With PBEsol on HSE06 geometries, we obtain for interstitial N in β-Si3N4 (space group P63/m) (charge +2, spin 1/2, about Cs symmetry, nucleus: N with 3 Si at 1.68 to 1.76 Å, 3.35 Å from the atom with the most spin, mean of 2 alike) an isotropic hyperfine parameter A_iso of ¹⁴N of 2.55 MHz, a ¹⁴N anisotropic hyperfine constant b (A∥ = a + 2b) of 1.66 MHz, a quadrupolar coupling constant CQ for nitrogen-14 of -1.82 MHz and a spin density integrated over the atom's Voronoi cell of 0.030 electrons.